## trigonal Zr2Sn2S7Se (P3m1, #156), P = 1 GPa
DFT (PBE) results
electron effective mass: 0.60 m_0

## Cd2HgS2Se (Imm2)
DFT (PBEsol) results
remark: doubtful: the gap is so narrow that the bands may be inverted
electron effective mass: 0.03 m_0

## WMoS4, sheet, +1% biaxial strain in its plane
DFT (PBE) results
electron effective mass: 0.37 m_0

## rhombohedral SnHf5N8 (R-3m, #166)
DFT (PBE) results
electron effective mass: 0.32 m_0

## CdSiCS (P3m1)
DFT (PBE) results
remark: doubtful
electron effective mass: 0.31 m_0

## trigonal cadmium fluoride (P3_121, #152)
DFT (PBE) results
electron effective mass: 0.36 m_0
expt.: CdF2 (Fm-3m): electron mass 0.4 m_e

## BiSbSeTe2, 2D sheet, +1% equibiaxial in-plane strain
DFT (PBE) results
electron effective mass: 0.09 m_0

## rhombohedral MnPbCl6 (R3, #146)
DFT (LDA) results
electron effective mass: 1.20 m_0

## tetragonal ordered AlAs0.5Sb0.5 (P-4m2, #115)
rSCAN results
electron effective mass: 0.18 m_0

## trigonal MgZn5O6 (P3m1, #156), ε_biax = +1% in the (0001) plane
DFT (PBE) results
electron effective mass: 0.18 m_0

## orthorhombic MoCrO6 (Amm2, #38), ε_biax = +1.5% in the (001) plane
LAK results
electron effective mass: 0.93 m_0

## Pb7S6Se (C2/m), +2% uniaxial strain along [001]
DFT (PBE) results
remark: doubtful
electron effective mass: 0.15 m_0

## tetragonal SrCaMoWO8 (I-4, #82)
DFT (PBEsol) results
remark: doubtful
electron effective mass: 2.80 m_0

## monoclinic SnCdGe2N4 (Cm, #8)
DFT (r2SCAN) results
electron effective mass: 0.45 m_0

## orthorhombic ordered Hf0.75Zr0.25O2 (Amm2, #38)
SCAN results
electron effective mass: 0.93 m_0

## tetragonal WSO6 (P4mm, #99)
DFT (PBEsol) results
remark: doubtful
electron effective mass: 0.52 m_0

## Mo3WS8 (Imm2), +1% uniaxial strain along [100]
PBE+D3(BJ) results
remark: doubtful
electron effective mass: 0.59 m_0

## trigonal Ag2LiCl2Br (P3m1, #156), ε_biax = +3% in the (0001) plane
GLLB-SC results
electron effective mass: 0.33 m_0

## B6P5N (Cm), +4.5% shear strain between [100] and [010]
GFN1-xTB (tight binding) results
electron effective mass: 0.73 m_0

## trigonal GeHf3O8 (P312, #149)
SCAN results
electron effective mass: 0.68 m_0

## Mg3Zn3SSe5 (Cm), +2.25% biaxial strain in the (001) plane
DFT (r2SCAN) results
electron effective mass: 0.17 m_0

## orthorhombic ordered SnS1.5Se0.5 (Imm2, #44), +2.4% [100] uniaxial strain, lateral dimensions fixed
vdW-DF results
electron effective mass: 0.43 m_0

## orthorhombic ordered Mg0.4Zn0.6O (Imm2, #44), ε_biax = +1% in the (010) plane
DFT (PBEsol) results
electron effective mass: 0.23 m_0

## LiAlO2 (P41212), +1.6% biaxial strain in the (001) plane
DFT (PBEsol) results
electron effective mass: 0.47 m_0

## rhombohedral GaAlO3 (R-3c, #167), same cell size and shape as InAlO3
DFT (r2SCAN) results
electron effective mass: 0.29 m_0

## monoclinic ordered Ga0.75Al0.25P (Cm, #8), +2% (010) biaxial strain, out-of-plane dimension fixed
DFT (PBEsol) results
remark: doubtful
electron effective mass: 0.35 m_0

## orthorhombic SiMoN2Cl4 (Amm2, #38)
DFT (LDA) results
electron effective mass: 1.22 m_0

## TiSiN2O (Cm)
DFT (PBE) results
electron effective mass: 1.85 m_0

## NaBiHf2O6 (R3), on the lattice of NaBiTi2O6
DFT (PBEsol) results
electron effective mass: 0.53 m_0

## trigonal ordered MoS0.5Te1.5 (P3m1, #156), ε_biax = +1% in the (0001) plane
GLLB-SC results
remark: doubtful: the gap is so narrow that the bands may be inverted
electron effective mass: 0.77 m_0

## trigonal TiSiC2 (P3m1, #156)
DFT (r2SCAN) results
remark: doubtful
electron effective mass: 0.31 m_0

## orthorhombic SrCaC2O6 (Pmc2_1, #26), +2.25% (001) biaxial strain, out-of-plane dimension fixed
DFT (LDA) results
electron effective mass: 1.02 m_0